Formula & Theory & Remark & log10(k∞/s⁻¹) at 200 °C & log10(k∞/s⁻¹) at 300 °C & log10(k∞/s⁻¹) at 400 °C \\
\hline
gas-phase reaction GeH3Br → GeH2 + HBr & transition-state theory on PBE0-D3(BJ)//ωB97M-V & not checked against measurements; the saddle lies below the separated products & -8.5 & -4.5 & -1.7 \\